Computed values

anatase TiO₂ co-doped with 2 Sc and 1 W on Ti sites per 8 formula units, lowest-energy arrangement identified, zero stress, space group Cm (No. 8) | DD-PBE0 on r²SCAN+rVV10 geometries (remark: not checked against measurements) | computed bandgap energy: 3.69 eV
one F atom replacing one O atom in amorphous Ga-Zn oxide (Ga:Zn atomic ratio 1:5), first shell of the O site before the defect is introduced: Ga at 1.82 Å, Zn at 1.96, 2.02 and 2.38 Å | hybrid DFT (HSE06) (remark: a learned potential made the glass; not checked against measurements; one site in one model) | charge-state transition level (+1/−1) under the CBM: -0.25 eV
interstitial O in amorphous In-Ga-Zn-O with an In:Ga:Zn atomic ratio of 1:4:1, peroxo site, q = 0 geometry: d(O–Ga) = 1.92 and 1.95 Å, d(O′–Zn) = 2.07 Å, d(O′–In) = 2.25 Å | hybrid DFT (HSE06) (remark: a learned potential made the glass; not checked against measurements, and a related check on crystals missed; a single hole may be bound too weakly; one site in one model) | effective electron correlation energy (U): -0.37 eV
O-containing symmetric tilt CSL boundary Σ13 (431)[1̄11] in fcc-Cu, on Cu sites, solute coverage 1.02 atoms/nm² | r²SCAN + Landauer transport (remark: this method missed its lab check on pure metals' clean boundaries; may not be converged) | additional specific resistance due to the solute: 0.14 fΩ m² | ASR (area-specific resistance): 0.281 fΩ m² | mean electron reflectance: 24.5 % | areal Landauer conductance: 0.8734 ×10¹⁵ S/m²
O vacancy near the interface of SiO₂ on Si-strained Si₀.₅Ge₀.₅(001), 0.9 Å into the Si0.5Ge0.5 from interface 1, total charge 0, reaction: Si-Si + H2 → Si-H + H-Si | r²SCAN + harmonic transition-state theory (remark: one path at one site in one model; the reactants have a lower arrangement; only H's modes are counted; no tunnelling; not checked against measurements) | forward H/D kinetic isotope effect at 125 °C: 2.2 | forward H/D kinetic isotope effect at 400 °C: 2.1
beta-Si₃N₄ in #176, silicon interstitial, spin state with total moment 1 μB for defect charge -3 and 0 μB for defect charge -4, metastable form of the defect at charge -3 | DD-r²SCAN (remark: an unsure charge correction) | charge-state transition level (−3/−4) referenced to the VBM: 5.65 eV | charge-state transition level (−3/−4) under the CBM: 1.30 eV
gas-phase abstraction Ru(cymene)(chd) + H → Ru(cyclo[CH2CHCHCHCHCH])(cymene) + H2, chd: 1,3-cyclohexadiene, cymene: p-cymene | ωB97X-D3(BJ) | Hirshfeld charge of Ru in the first product: 0.29 e | bond length d_H-H (new bond in product 2): 0.76 Å | Mayer bond order of the new H-H bond in the second product: 1.00
parallel bilayer of WSi2N4 midway between AbBcBbA BcCaCcB and AbBcBbA CaAbAaC stacking, stacking listed bottom to top, anions in uppercase, under an out-of-plane electric field D/ε0, positive pointing up, fixed atomic positions | DFT (LDA) (remark: not checked against measurements) | energy relative to AbBcBbA BcCaCcB stacking at 2 V/nm: 11.07 meV per unit cell
the aqueous cleavage of the Si-O bond of Si(OH)2-O in the ring Si(OH)2O(SiH2O) (a cluster model of strained SiO2) by H3PO4, 3 further explicit waters, etchant at 1 mol/L, associative path | ωB97M-V/SMD//B3LYP-D4 (remark: this method missed its lab check) | ΔG(separated reactants → reactant complex) at 25 °C: 18.5 kJ mol⁻¹ | free energy of the Si–O bond-forming transition state TS1 relative to the isolated reactants at 25 °C: 23.8 kJ mol⁻¹ | G(first intermediate, adduct) − G(separated reactants) at 25 °C: -1.4 kJ mol⁻¹ | ΔG of the second intermediate vs. separated reactants (adduct, 25 °C): 15.7 kJ mol⁻¹ | Gibbs energy ΔG at 25 °C of the third TS referenced to the separated reactants (Si–O bond rupture accompanied by 2 hydrogen transfers): 24.1 kJ mol⁻¹ | G_rel of the product complex (25 °C, reference: infinitely separated reactants): -83.7 kJ mol⁻¹
free-standing (112) slab of tetragonal (P42/nmc) Hf₀.₅Zr₀.₅O₂ with 8 cation layers, Miller indices referred to a 3.6 × 3.6 × 5.2 Å cell, alternating Hf and Zr planes, 4 H₂O adsorbed per 37 Å² cell on each surface | PBEsol on r²SCAN+rVV10 geometries (remark: not checked against measurements; it may have no barrier to the lower form; only metastable) | energy with respect to the bulk monoclinic (P21/c) phase and isolated H₂O at 0 K: -83.1 meV per cation
amorphous InGaO_x (In/Ga = 1/1), O atom (neighbours Ga at 1.84 Å (which has 4 O), In at 2.12 Å (5 O), In at 2.20 Å (5 O); 2.53 Å from the defect) at an O vacancy (charge +1; the missing O was bonded to 2 In and 1 Ga; nearest metals In at 1.9 Å, In at 2.0 Å, Ga at 2.3 Å, Ga at 3.6 Å and Ga at 3.6 Å) | DFT (r2SCAN) (remark: not checked against measurements; a learned potential made the glass; this form is never the stable one in HSE06) | ¹⁷O isotropic hyperfine coupling constant: -49.2 MHz | smallest-magnitude ¹⁷O A-tensor principal component: -41.1 MHz | intermediate-magnitude principal component of the oxygen-17 hyperfine interaction: -41.4 MHz | principal value of A(¹⁷O) with the largest magnitude: -65.2 MHz
o-HfO₂ in #29, oxygen vacancy, charge +1, spin 1/2, on the O site with 3 Hf at a mean 2.10 Å, about C1 symmetry, nucleus: O with 4 Hf at 2.09 to 2.34 Å, 4.49 Å from the atom with the most spin | DD-PBE0 on HSE06 geometries (remark: the electron may be partly the host's own) | ¹⁷O Fermi contact term: -13.2 MHz | axial component of the ¹⁷O hyperfine tensor, (A∥ − A_iso)/2: -4.09 MHz | net unpaired spin inside the atomic Voronoi polyhedron: 0.065 electrons
amorphous In-Zn oxide (In:Zn = 5:1), O atom (bonded to 1 In and 2 Zn at 1.86 to 2.04 Å), defect-free, quenched sample 2 | r²SCAN with semicore states (remark: such values missed their lab check; a learned potential made the glass) | ¹⁷O quadrupole coupling constant (C_Q): 4.96 MHz
amorphous InZnO_x (In/Zn = 1/2), Zn atom (bonded to 4 O; 3.46 Å from the defect) at interstitial H (charge +1; as a hydroxyl; nearest metals Zn at 2.3 Å, Zn at 2.4 Å, In at 2.4 Å, Zn at 2.4 Å and In at 2.8 Å) | DFT (r2SCAN) (remark: not checked against measurements; a learned potential made the glass; without the cell's charged background, about 0.2 eV higher per unit of positive charge; with the core hole its sign may differ) | Zn 1s XPS binding energy shift (initial-state approximation) referenced to the mean of all Zn sites in the defect-free film: 0.39 eV | initial-state Zn 1s core-level binding energy shift relative to the same atom in the defect-free structure: 0.04 eV
hexagonal Ga1 N1 in #186, slip by 1/3[11̄00] on the (0001) plane, glide set, p = 2×10²⁰ cm⁻³ | LDA on r²SCAN geometries (remark: not checked against measurements) | unstable stacking-fault energy, relaxed only along the normal: 1905 mJ/m² | generalized stacking fault energy (GSFE) at the end of the slip path, relaxed only normal to the fault plane: 39.8 mJ/m²
α-Al₂O₃, copper in an interstitial position, charge +1, atom: Cu with 6 O at 2.06 Å and 2 Al at 2.18 to 2.19 Å, part of the defect | DFT (r2SCAN) | QTAIM atomic charge of Cu in the ground state: 0.54 e
1T-HfSe₂ monolayer, free-standing, with one top-side Se point vacancy and one K atom, activated state for permeation through the membrane | r²SCAN+rVV10 | height above the mid-plane of the sheet: 0.16 Å | Bader charge on the K atom: 0.72 e | shortest K–Se interatomic distance: 2.91 Å | shortest K–Hf interatomic distance: 2.92 Å | energy required to deform the sheet: 3.66 eV
InGaZnO₄ (amorphous), O atom (bonded to 2 Ga and 1 Zn; 2.71 Å from the defect) at an O vacancy (charge 0; the missing O was bonded to 1 Ga and 3 Zn; nearest metals Ga at 1.5 Å, Zn at 1.5 Å, Zn at 2.6 Å, Zn at 2.7 Å and Ga at 3.6 Å) | DFT (r2SCAN) (remark: such values missed their lab check; a learned potential made the glass) | ¹⁷O quadrupole coupling constant (C_Q): 5.76 MHz | asymmetry parameter of the nuclear quadrupole interaction: 0.28
CH₂ adsorbed on the hydroxylated monoclinic ZrO₂ (1̄11) surface (4.5 bridging OH/nm²), molecular adsorption, coverage 0.75 nm⁻² | r²SCAN+rVV10 (remark: not checked against measurements) | electronic adsorption energy ΔE_ads, exothermic negative: -2.52 eV
gas-phase reaction GaH3(C2H4) → GaH3 + C2H4 | a collision-limit estimate on PBE0-D3(BJ) (remark: not checked against measurements; a ligand is only loosely held) | log10(k∞,max/s⁻¹) at 200 °C: 11.7 | log10(k∞,max/s⁻¹) at 300 °C: 12.5 | log10(k∞,max/s⁻¹) at 400 °C: 12.9
elementary step SiO* → O* + Si* on the Si-terminated CoSi₂(111) slab | optB88-vdW//rev-vdW-DF2 (remark: not checked against measurements) | reaction energy for separately adsorbed reactants and products: 0.82 eV
reaction HI* + O* → OH* + I* on Al-terminated γ-TiAl(110) | harmonic transition-state theory on r²SCAN+rVV10//rev-vdW-DF2 (remark: the same calculation in rev-vdW-DF2 missed its lab check on barriers; a lower minimum than the products' lies just after the saddle; the slab's lower magnetic state isn't used) | log₁₀(k_−1/s⁻¹), reverse step, per site with θ = 1 for each reacting adsorbate, T = 300 °C: 8.8
gas-phase reaction e + P₂H₄ → PH₂PH + H⁺ + 2e, parent molecule: diphosphane | CCSD(T)//ωB97X-D3(BJ) (remark: not checked against measurements) | thermochemical threshold E_th(0 K): 16.92 eV
amorphous SiO₂ with 4.1 OH groups/nm², C atom (in C16H41HfN4; bonded to 3 H and C; C-C 1.53 Å; one of 7 alike) of reacted Hf(NEt2)4 (turned into C16H41HfN4 (with H from the slab, on O)), θ = 0.34 nm⁻² | HSE06 ΔSCF on r²SCAN+rVV10 geometries (remark: not checked against measurements; one small patch, and a learned potential made the glass; the surface is metastable, as it has a lower form; other products may be lower) | core-level C 1s binding-energy shift (relative to C bonded to 3 H and C in gaseous Hf(NEt2)4): 0.26 eV